With r2SCAN+rVV10, we obtain for a surface N atom (bonded to 2 Si, and to C and Co of the adsorbate; 0.3 Å below the adsorbate-free surface's top heavy atom) beside intact adsorbed dicobalt hexacarbonyl tert-butylacetylene on bare (0001) face of beta-Si3N4 (coverage 0.67 × 10¹⁴ cm⁻²) (remark: the surface is metastable, as it has a lower form; partly dissociated, with a bond stretched by over 18%; at best metastable, as a reacted form is lower; a bond of the surface opens) a shortest N–Si bond length of 1.80 Å, a max. N-Si bond distance of 1.83 Å, a d(N–C_ads) of 1.41 Å and a d(N–Co_ads) of 2.14 Å.